Simulation summary

indium zinc oxide (amorphous, 2 In per 1 Zn), O atom (bonded to 3 In and 1 Zn; 3.29 Å from the defect) at an O vacancy holding one H (charge +1; as H on metal; the missing O was bonded to 4 In; nearest metals In at 1.9 Å, In at 2.4 Å, In at 2.4 Å, In at 2.8 Å and Zn at 3.5 Å) by HSE06 on r2SCAN geometries (remark: such values missed their lab check; a learned potential made the glass) => ¹⁷O NMR quadrupolar coupling parameter C_Q 1.81 MHz
gallium zinc oxide (amorphous, 1 Ga per 5 Zn), O atom (bonded to 4 Zn; 3.44 Å from the defect) at interstitial H (charge -1; as H on metal; nearest metals Zn at 1.6 Å, Zn at 1.7 Å, Ga at 3.3 Å, Zn at 3.4 Å and Zn at 3.5 Å) by DFT-r2SCAN (remark: such values missed their lab check; a learned potential made the glass; usually not the lowest form at this charge; includes a lasting rearrangement of the glass) => ¹⁷O NMR quadrupolar coupling parameter C_Q 1.33 MHz, asymmetry ηQ of the quadrupole coupling tensor 0.66
gallium zinc oxide (amorphous, 2 Ga per 1 Zn), O atom (bonded to 2 Ga and 1 Zn; 2.93 Å from the defect) at an O vacancy (charge +2; the missing O was bonded to 3 Ga; nearest metals Ga at 2.5 Å, Ga at 3.3 Å, Zn at 3.3 Å, Zn at 3.4 Å and Ga at 3.5 Å) by LAK on r2SCAN geometries (remark: such values missed their lab check; a learned potential made the glass; includes a lasting rearrangement of the glass) => ¹⁷O NMR quadrupolar coupling parameter C_Q 4.42 MHz
indium gallium oxide (amorphous, 2 In per 1 Ga), O atom (bonded to 3 In and 1 Ga at 2.08 to 2.27 Å), quenched structure 6, no defects by DFT-r2SCAN (remark: such values missed their lab check; a learned potential made the glass) => ¹⁷O NMR quadrupolar coupling parameter C_Q 2.20 MHz, asymmetry ηQ of the quadrupole coupling tensor 0.78
amorphous multicomponent oxide with In, Ga and Zn cations in a mole ratio of 1:2:1, O atom (bonded to 2 In and 1 Ga at 1.82 to 2.09 Å), quenched structure 8, no defects by DFT-r2SCAN (remark: such values missed their lab check; a learned potential made the glass) => ¹⁷O NMR quadrupolar coupling parameter C_Q 5.19 MHz, asymmetry ηQ of the quadrupole coupling tensor 0.36
indium zinc oxide (amorphous, 5 In per 1 Zn), O atom (bonded to 3 In; to 3 In and 1 Zn without the defect; 3.74 Å from the defect) at an O vacancy (charge +2; the missing O was bonded to 1 In and 2 Zn; nearest metals In at 2.2 Å, Zn at 2.3 Å, Zn at 2.5 Å, In at 3.2 Å and In at 3.7 Å) by DFT-r2SCAN (remark: such values missed their lab check; a learned potential made the glass) => ¹⁷O NMR quadrupolar coupling parameter C_Q 5.46 MHz, asymmetry ηQ of the quadrupole coupling tensor 0.08
indium gallium oxide (amorphous, 1 In per 2 Ga), O atom (bonded to 1 In and 2 Ga at 1.85 to 2.13 Å) (the 2nd highest in coupling of 3 such), quenched structure 8, no defects by DFT-r2SCAN (remark: such values missed their lab check; a learned potential made the glass) => ¹⁷O NMR quadrupolar coupling parameter C_Q 5.95 MHz, asymmetry ηQ of the quadrupole coupling tensor 0.38
amorphous InGaZnO4, O atom (bonded to 3 In; 3.62 Å from the defect) at an O vacancy holding one H (charge -1; as H on metal; the missing O was bonded to 3 In and 1 Zn; nearest metals In at 1.7 Å, Zn at 1.7 Å, In at 2.1 Å, In at 2.5 Å and Ga at 3.6 Å) by DFT-r2SCAN (remark: such values missed their lab check; a learned potential made the glass; it may ionize in a larger cell; metals trap two of the electrons, and in HSE06 such forms are almost never as stable as charge +1) => ¹⁷O NMR quadrupolar coupling parameter C_Q 4.91 MHz, asymmetry ηQ of the quadrupole coupling tensor 0.37
amorphous multicomponent oxide with In, Ga and Zn cations in a mole ratio of 3:1:1, O atom (bonded to 4 In; 3.52 Å from the defect) at interstitial H (charge -1; as a hydroxyl; nearest metals Ga at 2.6 Å, Ga at 2.7 Å, In at 2.7 Å, In at 2.8 Å and In at 3.2 Å) by DFT-r2SCAN (remark: such values missed their lab check; a learned potential made the glass; metals trap two of the electrons, and in HSE06 such forms are almost never as stable as charge +1) => ¹⁷O NMR quadrupolar coupling parameter C_Q 2.61 MHz, asymmetry ηQ of the quadrupole coupling tensor 0.83
amorphous form of Ga2O3, O atom (bonded to 3 Ga; 3.04 Å from the defect) at interstitial H (charge +1; as a hydroxyl; nearest metals Ga at 2.3 Å, Ga at 2.4 Å, Ga at 2.7 Å, Ga at 2.7 Å and Ga at 3.0 Å) by DFT-r2SCAN (remark: such values missed their lab check; a learned potential made the glass) => ¹⁷O NMR quadrupolar coupling parameter C_Q 3.24 MHz, asymmetry ηQ of the quadrupole coupling tensor 0.49
indium gallium oxide (amorphous, 1 In per 1 Ga), O atom (bonded to 1 In and 2 Ga; 2.69 Å from the defect) at an O vacancy holding one H (charge -1; as H on metal; the missing O was bonded to 1 In and 2 Ga; nearest metals Ga at 1.7 Å, In at 2.0 Å, Ga at 3.0 Å, Ga at 3.5 Å and Ga at 3.5 Å) by LAK on r2SCAN geometries (remark: such values missed their lab check; a learned potential made the glass; it may ionize in a larger cell; metals trap two of the electrons, and in HSE06 such forms are almost never as stable as charge +1; includes a lasting rearrangement of the glass) => ¹⁷O NMR quadrupolar coupling parameter C_Q 4.92 MHz
gallium zinc oxide (amorphous, 5 Ga per 1 Zn), O atom (bonded to 2 Ga and 2 Zn; 3.36 Å from the defect) at interstitial H (charge -1; as a hydroxyl; nearest metals Ga at 2.3 Å, Zn at 2.4 Å, Ga at 2.6 Å, Ga at 3.1 Å and Zn at 3.2 Å) by DFT-r2SCAN (remark: such values missed their lab check; a learned potential made the glass; metals trap two of the electrons) => ¹⁷O NMR quadrupolar coupling parameter C_Q 2.60 MHz, asymmetry ηQ of the quadrupole coupling tensor 0.83
amorphous multicomponent oxide with In, Ga and Zn cations in a mole ratio of 2:3:1, O atom (bonded to 2 In and 1 Ga at 1.84 to 2.12 Å), quenched structure 8, no defects by HSE06 on r2SCAN geometries (remark: such values missed their lab check; a learned potential made the glass) => ¹⁷O NMR quadrupolar coupling parameter C_Q 5.40 MHz
amorphous multicomponent oxide with In, Ga and Zn cations in a mole ratio of 5:1:6, O atom (bonded to 1 In and 3 Zn; 2.97 Å from the defect) at an O vacancy holding one H (charge +1; as H on metal; the missing O was bonded to 2 In and 2 Zn; nearest metals In at 1.8 Å, In at 2.1 Å, Zn at 2.4 Å, Zn at 2.7 Å and Zn at 2.9 Å) by HSE06 on r2SCAN geometries (remark: such values missed their lab check; a learned potential made the glass; includes a lasting rearrangement of the glass; the sign means little, as η is near 1) => ¹⁷O NMR quadrupolar coupling parameter C_Q -1.92 MHz
amorphous multicomponent oxide with In, Ga and Zn cations in a mole ratio of 1:3:6, O atom (bonded to 1 Ga and 3 Zn; 3.49 Å from the defect) at interstitial H (charge -1; as a hydroxyl; nearest metals Zn at 2.5 Å, Ga at 2.5 Å, Zn at 2.5 Å, Ga at 2.7 Å and Zn at 3.0 Å) by HSE06 on r2SCAN geometries (remark: such values missed their lab check; a learned potential made the glass; metals trap two of the electrons, and in HSE06 such forms are almost never as stable as charge +1; includes a lasting rearrangement of the glass) => ¹⁷O NMR quadrupolar coupling parameter C_Q 3.60 MHz
amorphous In-Ga-Zn oxide (In:Ga:Zn = 2:1:3), O atom (bonded to 2 Ga and 1 Zn; 3.11 Å from the defect) at an O vacancy holding two H (charge +2; as one H on metal and a hydroxyl; the missing O was bonded to 2 In and 2 Zn; nearest metals In at 2.1 Å, In at 2.2 Å, Zn at 2.6 Å, Zn at 3.1 Å and Zn at 3.2 Å) by LAK on r2SCAN geometries (remark: such values missed their lab check; a learned potential made the glass) => ¹⁷O NMR quadrupolar coupling parameter C_Q 4.65 MHz
gallium zinc oxide (amorphous, 1 Ga per 2 Zn), O atom (bonded to 1 Ga and 2 Zn; 3.30 Å from the defect) at an O vacancy (charge 0; the missing O was bonded to 1 Ga and 3 Zn; nearest metals Zn at 1.6 Å, Zn at 1.7 Å, Ga at 1.8 Å, Zn at 2.3 Å and Zn at 3.5 Å) by LAK on r2SCAN geometries (remark: such values missed their lab check; a learned potential made the glass) => ¹⁷O NMR quadrupolar coupling parameter C_Q 5.15 MHz
amorphous In2O3, O atom (bonded to 4 In; 2.65 Å from the defect) at an O vacancy with one H 2.8 Å away (charge -1; as H on metal; the missing O was bonded to 4 In; the metals nearest to the vacant site are In at 1.8 Å, In at 2.1 Å, In at 2.1 Å, In at 2.6 Å and In at 3.7 Å) by HSE06 on r2SCAN geometries (remark: such values missed their lab check; a learned potential made the glass; it may ionize in a larger cell; metals trap two of the electrons, and in HSE06 such forms are almost never as stable as charge +1; the sign means little, as η is near 1) => ¹⁷O NMR quadrupolar coupling parameter C_Q -2.68 MHz
amorphous Ga-Zn oxide (Ga:Zn = 1:1), O atom (bonded to 3 Ga; 3.07 Å from the defect) at an O vacancy (charge 0; the missing O was bonded to 1 Ga and 3 Zn; nearest metals Zn at 1.6 Å, Ga at 1.6 Å, Zn at 1.8 Å, Ga at 3.0 Å and Zn at 3.0 Å) by HSE06 on r2SCAN geometries (remark: such values missed their lab check; a learned potential made the glass) => ¹⁷O NMR quadrupolar coupling parameter C_Q 5.91 MHz
amorphous In-Ga oxide (In:Ga = 1:5), O atom (bonded to 1 In and 2 Ga at 1.80 to 2.34 Å), defect-free, quenched sample 3 by DFT-r2SCAN (remark: such values missed their lab check; a learned potential made the glass) => ¹⁷O NMR quadrupolar coupling parameter C_Q 6.19 MHz, asymmetry ηQ of the quadrupole coupling tensor 0.52
amorphous In-Zn oxide (In:Zn = 1:2), O atom (bonded to 2 In and 2 Zn; 3.08 Å from the defect) at interstitial H (charge +1; as a hydroxyl; nearest metals Zn at 2.3 Å, Zn at 2.5 Å, Zn at 2.5 Å, In at 2.6 Å and Zn at 2.7 Å) by LAK on r2SCAN geometries (remark: such values missed their lab check; a learned potential made the glass; the sign means little, as η is near 1) => ¹⁷O NMR quadrupolar coupling parameter C_Q -1.71 MHz
amorphous multicomponent oxide with In, Ga and Zn cations in a mole ratio of 3:2:1, O atom (bonded to 1 In, 1 Ga and 2 Zn at 1.90 to 2.11 Å), quenched structure 6, no defects by DFT-r2SCAN (remark: such values missed their lab check; a learned potential made the glass) => ¹⁷O NMR quadrupolar coupling parameter C_Q 2.62 MHz, asymmetry ηQ of the quadrupole coupling tensor 0.53
indium zinc oxide (amorphous, 1 In per 3 Zn), O atom (bonded to 1 In and 3 Zn; 3.25 Å from the defect) at an O vacancy (charge +2; the missing O was bonded to 1 In and 3 Zn; nearest metals Zn at 2.3 Å, Zn at 2.3 Å, Zn at 2.5 Å, In at 2.5 Å and Zn at 3.1 Å) by DFT-r2SCAN (remark: such values missed their lab check; a learned potential made the glass; includes a lasting rearrangement of the glass) => ¹⁷O NMR quadrupolar coupling parameter C_Q 2.23 MHz, asymmetry ηQ of the quadrupole coupling tensor 0.84
indium gallium oxide (amorphous, 3 In per 1 Ga), O atom (bonded to 2 In and 1 Ga at 1.82 to 2.14 Å), quenched structure 5, no defects by DFT-r2SCAN (remark: such values missed their lab check; a learned potential made the glass) => ¹⁷O NMR quadrupolar coupling parameter C_Q 3.95 MHz, asymmetry ηQ of the quadrupole coupling tensor 0.65